Within HSE, Ca4B6O13 (I-43m) is found to have a calculated band gap of 6.72 eV. Pb23TiSn8Te32 (Cm) was studied in r2SCAN+rVV10 (remark: the magnetic order is undecided), where its largest local moment equals 1.67 μ_B, its saturation magnetization equals 0.01 T and its energy of the lowest non-ferromagnetic order relative to the ferromagnetic state equals 0.0 meV per magnetic atom. The (100) surface of MgIr4B4 (P42/n) was studied in r²SCAN, where its surface energy γ equals 1.40 J m⁻². Within r²SCAN, MnGaSn (I4/mmm) (remark: the magnetic order is undecided) is found to have a magnetic moment per atom of 0.00 μB per atom.